Simulation summary

According to MACE-MPA-0 (machine-learned potential), Hf2Ti2PdCu [Cmmm] (1 + 1 superlattice) has an atomic volume of 17.5 Å³/atom.

According to r2SCAN, WMoRuRh [P4mm] (1 + 1 superlattice) has an atomic volume of 14.7 Å³/atom.